Computed values

| Crystal | Case | Method | Remark | Result |
|---|---|---|---|---|
| amorphous In-Ga-Zn oxide (In:Ga:Zn = 5:1:3) | O atom (bonded to 3 In and 1 Zn; to 4 In and 1 Zn without the defect; 3.55 Å from the defect) at interstitial H (charge +1; as a hydroxyl; nearest metals In at 2.6 Å, In at 2.6 Å, In at 2.7 Å, In at 2.7 Å and In at 2.8 Å) | r²SCAN | not checked against measurements; a learned potential made the glass; without the cell's charged background, about 0.2 eV higher per unit of positive charge; with the core hole its sign may differ | initial-state chemical shift of the O 1s binding energy from its mean in the defect-free film -0.17 eV; O 1s binding energy shift in the initial-state approximation, relative to the same atom without the defect 0.03 eV |
| hafnon (hafnium silicate) | Hf-site Sb (Sb_Hf), charge -2, spin 1/2, about D2d symmetry, nucleus: Hf with 8 O at 2.03 to 2.39 Å, 3.64 Å from the atom with the most spin, mean of 4 alike | r2SCAN on HSE06 geometries | this charge is never the stable one; the isotropic part lacks core polarization | A_iso(¹⁷⁷Hf) -6.03 MHz; ¹⁷⁷Hf anisotropic hyperfine parameter b (A∥ = a + 2b) -0.67 MHz |
| short-circuited W(110)/HfO2(001)/W(110) capacitor with a polar Pca2_1 film | 8 cation planes thick, bcc W strained to fit the film, abrupt single-domain model, polarization counted from cubic fluorite, with 1/2 O removed for each outermost cation at its top interface, polarized away from the top interface, planes counted from the interface that the polarization points away from | r2SCAN+rVV10 | not checked against measurements | layer-resolved density of states at E_F for cation layer 7 0.0085 per eV per cation; layer-resolved density of states at E_F for cation layer 8 0.23 per eV per cation |
| a-In–Ga–Zn–O with cation ratio In:Ga:Zn = 1:2:1 | O atom (bonded to 1 In and 2 Ga; to 1 In, 2 Ga and 1 Zn without the defect; 2.66 Å from the defect) at an O vacancy holding one H (charge +1; as H on metal; the missing O was bonded to 2 In, 1 Ga and 1 Zn; nearest metals Zn at 2.0 Å, In at 2.2 Å, In at 2.3 Å, Ga at 2.5 Å and In at 3.3 Å) | HSE06 on r2SCAN geometries | such values missed their lab check; a learned potential made the glass | nuclear quadrupole coupling constant C_Q of ¹⁷O 4.29 MHz |
| a-In–Ga–Zn–O with cation ratio In:Ga:Zn = 1:4:1 | Ga atom (bonded to 5 O; 2.55 Å from the defect) at interstitial H (charge +1; as a hydroxyl; nearest metals Zn at 2.5 Å, Ga at 2.6 Å, In at 2.6 Å, Ga at 2.8 Å and Ga at 2.8 Å) | r²SCAN | not checked against measurements; a learned potential made the glass; includes a lasting rearrangement of the glass; without the cell's charged background, about 0.2 eV higher per unit of positive charge; with the core hole its sign may differ | initial-state chemical shift of the Ga 1s binding energy from its mean in the defect-free film 0.25 eV; Ga 1s binding energy shift in the initial-state approximation, relative to the same atom without the defect 0.28 eV |
| a regular Al-O bond near the interface of amorphous Al2O3 on amorphous Si3N4 | 1.1 Å into the amorphous Al2O3 from interface 1, total charge 0, reaction: Al-O + H2 → Al-H + H-O | HISS + transition-state theory with a kT/h prefactor | one path at one site in one model; not checked against measurements | base-10 logarithm of the zero-point-corrected forward rate in s⁻¹ at 125 °C -7.1; base-10 logarithm of the zero-point-corrected forward rate in s⁻¹ at 400 °C 1.3; base-10 logarithm of the reverse rate constant (s⁻¹) including zero-point energy at 125 °C 6.2; base-10 logarithm of the reverse rate constant (s⁻¹) including zero-point energy at 400 °C 9.2 |
| a-In–Ga–Zn–O with cation ratio In:Ga:Zn = 3:1:2 | Zn atom (bonded to 4 O; 3.05 Å from the defect) at an O vacancy with one H 4.0 Å away (charge -1; as H on metal; the missing O was bonded to 2 In and 2 Zn; the metals nearest to the vacant site are In at 1.3 Å, In at 1.7 Å, In at 2.8 Å, Zn at 3.8 Å and Ga at 3.8 Å) | r²SCAN | not checked against measurements; a learned potential made the glass; metals trap two of the electrons, and in HSE06 such forms are almost never as stable as charge +1; without the cell's charged background, about 0.2 eV higher per unit of positive charge; with the core hole its sign may differ | initial-state chemical shift of the Zn 1s binding energy from its mean in the defect-free film -0.26 eV; Zn 1s binding energy shift in the initial-state approximation, relative to the same atom without the defect -0.02 eV |
| pristine cobalt (0001) substrate | F atom (in F5W; bonded to W) of the adsorbed product of the step WF6 → WF5* + F*, surface coverage 1.19 nm⁻² | PBEsol ΔSCF on r2SCAN+rVV10 geometries | not checked against measurements; the product may have lower forms | ΔBE(F 1s) vs. F bonded to W in WF6(g) (adsorbate-free surface work function Φ added) -3.85 eV |
| C_O with added H near the a-SiO2/a-InGaZnO4 interface | within non-crystalline SiO2, 1.2 Å from interface no. 1 | r²SCAN | one site in one model; includes a wider rearrangement of the stack; an unsure charge correction; not checked against measurements | hydrogen binding energy (positive when bound, relative to the free atom) for E_F at the bottom of the conduction band of amorphous InGaZnO4 2.93 eV |
| the reaction AlH(CH3)2* → Al(CH3)2* + H* on Al-terminated Al3Ta(110) precovered with 3.6 N(CH3)2 per nm² | 1.4 nm² cell | rev-vdW-DF2 | this method missed its lab check on clean surfaces' barriers | barrier height from the adsorbed reactant to the transition state 0.47 eV; transition-state energy relative to the gas-phase reactant -0.56 eV; ΔE_TS relative to the clean surface (gas-phase reference for both) 0.69 eV |
| O diffusion along the coincidence interface of Mo(110) with Si-terminated 3C-SiC(111) | surface cell ratio 6:5, misorientation 19.5°, ε1 = 2.3% and ε2 = 0.2% in SiC | PBEsol | the same calculation in r2SCAN missed its lab check; an idealized interface | energy of substitutional O relative to the lowest-energy O configuration there 0.36 eV; energy penalty for interstitial occupancy by O relative to its most stable state there 0.00 eV |
| non-crystalline In-Ga oxide of metal composition In:Ga = 2:1 | O atom (neighbours Ga at 1.93 Å (which has 4 O), In at 2.10 Å (6 O), In at 2.17 Å (6 O), In at 2.34 Å (7 O)), undefected host, quenched structure no. 4, broadening width 1 eV, energies corrected to reproduce the experimental peak in ZnO | r2SCAN with half a core hole | such values missed their lab check; a learned potential made the glass | O K-edge XANES onset energy at σ = 0.25 Mb 532.26 eV; O K-edge XAS intensity-weighted average energy (IWAE, 528–548 eV) 538.80 eV; X-ray absorption peak energy E_p (O K edge, 1st of 2 peaks) 534.1 eV; position of the 2nd of 2 oxygen K-edge absorption peaks 538.2 eV |
| the gas-phase ion-pair formation e⁻ + CoCp(NMe3) → Co(NMe3)⁺ + Cp⁻ + e⁻ | - | B2GP-PLYP-D3(BJ)//ωB97X-D3(BJ) | not checked against measurements | E_th (thermochemical, 0 K) 7.42 eV |
| HI* → H* + I* on Cl-precovered Mo(110) (8.9 Cl/nm²) | slab cell with a surface area of 1.12 nm² | harmonic transition-state theory on optB88-vdW//rev-vdW-DF2 | the same calculation in rev-vdW-DF2 missed its lab check on clean surfaces' barriers; the layer rearranges into a higher form than its reference, and a lower one may exist; the barrier may be too low, as DFT didn't follow the whole path | log10 of the rate constant of the forward reaction in s⁻¹ at 200 °C 6.3; log10 of the rate constant of the forward reaction in s⁻¹ at 300 °C 7.2; log10 of the rate constant of the forward reaction in s⁻¹ at 400 °C 7.9; log10 of the site-normalized backward rate constant in s⁻¹ at unit coverages, 300 °C 4.4; log10 γ (reaction probability per gas-phase collision with the surface, no blocking by the layer, 300 °C) -4.9 |
| one N atom on a free-standing hexagonal BN monolayer with two adjacent atoms missing | - | RPBE-D3(0) on r2SCAN+rVV10 geometries | r2SCAN+rVV10 missed the one such barrier measured; bonds of the sheet break open; the top is no saddle, but the path's highest minimum; only between two bound sites, not for getting free; leaving the opening costs more; changing places with one of the sheet's atoms may be far easier; partly strain, at r2SCAN+rVV10's lattice constant | penetration barrier through the sheet from the landing site 0.00 eV |
| CO adsorbed on zb-ZnS(110) with one H2S per top-layer Zn, 1/3 dissociated into SH and H | intact molecule, surface coverage 0.82 nm^-2 | r2SCAN+rVV10 | not checked against measurements; the surface is metastable, as it has a lower form | adsorbate binding energy E_b (more negative = stronger binding) -0.19 eV |
| bare α-Al2O3(0001) | band of the antisymmetric Al-O stretch of O bonded to three Al and Hf (mixed with the symmetric Hf-O stretch of O bonded to three Al and Hf; Al-O stretch of O bonded to three Al and Hf; the higher in wavenumber of 2 such; one mode per cell) at the reacting site before the step HfCl3* → HfCl2* + Cl* (earlier: HfCl4 dissociates at its bond to Cl), 1.4 nm² cell | rev-vdW-DF2 | not checked against measurements; other bonds also changed, which the equation doesn't show | I_IR per cell (E ⊥ surface) 39 km/mol |
| hydroxylated (-111) surface of monoclinic HfO2, with 2.3 terminal and 2.3 bridging OH per nm², after 4.6 OH per nm² have been exchanged for F | one impact of a neutral 25 eV Ar atom, incidence normal to the surface, impact site 0.1 Å from the uppermost Hf atom, passing 1.88 Å from F sitting 0.6 Å above the top and 0.10 Å from Hf sitting 0.4 Å below the top, target at 0 K, taken at the strongest force on the projectile | RPBE on r2SCAN geometries | not checked against measurements; one trajectory, not a mean | potential energy referenced to the undisturbed surface and a distant projectile 21.61 eV |
| HCOOH* → COOH* + H* on Ir(111) with 2.5 Me-amd per nm² | 1.61 nm² cell, Me-amd: N,N'-dimethylacetamidinate | harmonic transition-state theory on r2SCAN+rVV10//rev-vdW-DF2 | the same calculation in rev-vdW-DF2 missed its lab check on clean surfaces' barriers; any barrier to entering the layer is left out | log10 γ (reaction probability per gas-phase collision with the surface, no blocking by the layer, 300 °C) -0.8 |
| monoclinic zirconia | Y–Al complex (Y_Zr–Al_Zr), q = -1, S = 1/2, approximately C1 symmetry | HSE06 | this charge is never the stable one | N↑ − N↓ summed over all Al atoms -0.01 electrons; N↑ − N↓ summed over all O atoms 1.02 electrons; N↑ − N↓ summed over all Y atoms 0.01 electrons; N↑ − N↓ summed over all Zr atoms -0.03 electrons |
| interstitial H near the interface of Si3N4 on Si(111) | 2.4 Å into the Si from interface 2, bonded to 1 Si at charge +1, bonded to 1 Si at charge -1 | HSE06 | one site in one model | total spin magnetization in charge state +1 0.00 μB; distance from the H atom to its nearest bonded neighbor, Si, in the +1 charge state 1.524 Å; net atomic charge on the H atom from IAO population analysis, charge state +1 -0.14 e |
| gaseous Fe(CO)3(thf) | name: tricarbonyl(tetrahydrofuran)iron | binary-encounter-Bethe (BEB) theory on G0W0 levels//ωB97X-D3(BJ) | not checked against measurements | σ_max (total electron-impact ionization) 26.2 Å²; position of the maximum in the electron ionisation cross-section 88 eV |
| a-In–Ga–Zn–O with cation ratio In:Ga:Zn = 3:2:1 | Zn atom (with a share of the trapped electrons; neighbours O at 1.97, 1.99 and 2.21 Å; nearest metal Ga at 2.34 Å; 2.04 Å from the defect) at an O vacancy (charge 0; the missing O was bonded to 1 In, 1 Ga and 2 Zn; nearest metals Ga at 1.7 Å, Zn at 2.0 Å, In at 2.4 Å, Zn at 2.5 Å and Ga at 3.2 Å) | LAK ΔSCF on r2SCAN geometries | not checked against measurements; a learned potential made the glass | Zn 2p chemical shift in binding energy, referenced to the average of all Zn sites in the defect-free film -0.05 eV |
| gas-phase dissociation YCl3(thf)⁺ → YCl3⁺ + THF | thf: tetrahydrofuran | ωB97M-V//ωB97X-D3(BJ) | not checked against measurements | dissociation energy at 0 K 2.51 eV |
| Cl elimination from adsorbed SiCl2F2 to adsorbed SiClF2 on Si-terminated ZrSi2(021) (lattice axes c < a < b) | - | r2SCAN+rVV10//rev-vdW-DF2 | the same calculation in rev-vdW-DF2 missed its lab check; DFT didn't follow the whole path | barrier height from the adsorbed reactant to the transition state 0.33 eV; transition-state energy relative to the gas-phase reactant 0.01 eV |
| Ge(100)-(2×1), with one Br on each dimer atom | etch step (*Ge)2(*GeBr)GeBr + H2O(g) → (*Ge)2GeBr(OH) + *GeHBr (H2O breaking the Ge-Ge dimer bond), 1.28 nm² cell | RPBE//r2SCAN+rVV10 | not checked against measurements | energy of adsorption before reaction (negative = favourable) 0.15 eV; energy of reaction (infinitely separated reactants to product) 1.95 eV; energy change on forming the product from the separated reactants at the most favourable site identified 1.59 eV |
| gaseous CoFCl(tmeda) | name: chlorofluoro(tetramethylethylenediamine)cobalt | G0W0@ωB97X-D3(BJ)//ωB97X-D3(BJ) | not checked against measurements | ionization energy of occupied level 25, counted from the highest, degenerate levels grouped 13.6 eV; ionization energy of occupied level 26, counted from the highest, degenerate levels grouped 13.8 eV; ionization energy of occupied level 27, counted from the highest, degenerate levels grouped 13.9 eV; ionization energy of occupied level 28, counted from the highest, degenerate levels grouped 13.9 eV; ionization energy of occupied level 29, counted from the highest, degenerate levels grouped 14.3 eV; ionization energy of occupied level 30, counted from the highest, degenerate levels grouped 14.3 eV |
| Si–H oxidation in Si(SiH3)3–H (Si model cluster) by HO2⁻(aq) | no extra waters treated explicitly, 1 molar etchant, oxidation in multiple steps | ωB97M-V/SMD//B3LYP-D4 | this method missed its lab check; the change with temperature is unreliable; B3LYP-D4 and ωB97M-V disagree, so the saddle may be misplaced; probably too high, as this functional overestimates saddles with a long O-O bond; with so few waters the barrier may be far off | activation free energy at 80 °C (largest rise from the reactants or any earlier minimum) 75.8 kJ mol⁻¹; log10 of the Eyring rate constant per bond (s⁻¹) at 80 °C and 1 M etchant 1.7 |
| silicon (100)-(2×1) with a single iodine on each dimer atom | etch step (*Si)2(*SiI)SiI + Br(g) → (*Si)2SiIBr + *SiI• (Br• breaking the Si-Si dimer bond), 1.18 nm² slab cell | HSE06-D3(BJ)//r2SCAN+rVV10 | not checked against measurements; a ligand bridges two atoms, which the equation doesn't show; includes the strain of a crowded layer; without the halogen atom's spin-orbit coupling | product energy with respect to the separated reactants 0.13 eV |
| a single Cl adatom on bare rutile TiO2(110) | - | transition-state theory on rev-vdW-DF2 with r2SCAN+rVV10's prefactor | the same calculation in r2SCAN+rVV10 missed its lab check on barriers; depends on the slab's thickness | k_hop,2 per path, second-easiest direction (T = 25 °C) 0.00060 s⁻¹; k_hop,2 per path, second-easiest direction (T = 100 °C) 0.83 s⁻¹; k_hop,2 per path, second-easiest direction (T = 250 °C) 3200 s⁻¹; k_hop,2 per path, second-easiest direction (T = 400 °C) 310000 s⁻¹ |
| O vacancy with 2 H atoms added near the interface between amorphous SiO2 and β-Ga2O3(-201) | site 1.0 Å deep in the β-Ga2O3 layer from interface 1 | TASK | one site in one model; a metastable level in HSE06; the same calculation in HSE06 missed its lab check | (+1/0) trap energy level above the β-Ga2O3 valence band (E_T − E_V) 2.70 eV |
| reaction Ru(Me-amd)2(CO)2* → Ru(CH3NC(CH3)NCH2)(Me-amd)(CO)2* + H* on Ru(0001) precovered with 12.6 Si per nm² | 1.59 nm² cell, Me-amd: N,N'-dimethylacetamidinate | harmonic transition-state theory on RPBE//rev-vdW-DF2 | the surface itself rearranges; the layer rearranges into a higher form than its reference, and a lower one may exist; an adsorbed state may be short-lived; the layer has a lower arrangement that the search missed; the search may have missed a lower arrangement of the layer | log10 of the site-normalized backward rate constant in s⁻¹ at unit coverages, 300 °C 10.0 |